Computed values

[GGA-PBEsol] IrCsTe2 (No. 194): volume = 30 Å³ per atom
[SevenNet-l3i5 (machine-learned potential)] RuNa2Br6 (No. 225): volume = 30 Å³ per atom
[MS1] SnAu3NaTe4 (No. 215): volume = 31 Å³ per atom
[r²SCAN] AlAgCd2Te4 (No. 121): volume = 33 Å³ per atom